Calculated properties

crystal	space group	system	functional	remark	A_iso(³³S) [MHz]	³³S axial hyperfine coupling constant b (where A∥ = a + 2b) [MHz]
α-quartz silicon(IV) oxide	-	vacancy-S pair (Vac(Si)–S(O)), charge -1, spin 1/2, about C1 symmetry, nucleus: S with 1 O at 1.63 Å and 1 Si at 2.26 Å, part of the defect and with the most spin	HSE06 hybrid DFT	this charge is never the stable one; the isotropic part lacks core polarization	74.6	64.9
monoclinic hafnium(IV) oxide	P21/c	S-Mg pair (S(O)–Mg(Hf)), charge +1, spin 1/2, on the O site with 3 Hf at a mean 2.08 Å, about C1 symmetry, nucleus: S with 1 O at 1.61 Å, 1 Mg at 2.43 Å and 2 Hf at 2.70 to 2.95 Å, part of the defect and with the most spin	r2SCAN on HSE06 geometries	this charge is never the stable one; the isotropic part lacks core polarization	122	63.5
w-aluminium nitride	-	Zn-S pair (Zn(Al)–S(N)), charge +1, spin 1/2, about Cs symmetry, nucleus: S with 3 Al at 2.19 to 2.27 Å and 1 Zn at 2.23 Å, part of the defect, 3.22 Å from the atom with the most spin	r2SCAN on HSE06 geometries	the isotropic part lacks core polarization	2.75	4.54
4H-carborundum	-	S-O pair (S(C)–O(C)), 4H polytype, charge +1, spin 1/2, on the hexagonal site of C and the hexagonal site of C, about C1 symmetry, nucleus: S with 4 Si at 2.15 to 2.48 Å, part of the defect, 3.61 Å from the atom with the most spin	PBEsol on HSE06 geometries	probably depends on the cell's size; sensitive to the k-mesh; the isotropic part lacks core polarization	3.29	1.30